Computed values

Formula	Space group	Theory	Formation energy [eV/atom]
Mn$_2$HfMoO$_6$	R3, No. 146	r2SCAN+U	-2.53
CsPt$_2$ScTe$_6$	P-31m, No. 162	r2SCAN+rVV10	-0.74
MnH₂	Fm-3m, No. 225	r²SCAN	-0.04
Sr$_4$Fe$_4$O$_{11}$	Cmmm, No. 65	r2SCAN+U	-2.33